First-principles data

According to r2SCAN meta-GGA, the (1-11) facet of LaSm2Th4N7 (lanthanum samarium thorium nitride) (P1, no. 1) has a surface energy σ of 1.31 J m⁻².

At the r2SCAN's bands with HSE06's correction to the gap (with spin-orbit coupling) level, InGaTe5 (indium gallium telluride) (I-4, no. 82) (temperature: 600, carriers: electrons, doping: 19) shows a calculated Eg (with SOC) of 1.58 eV.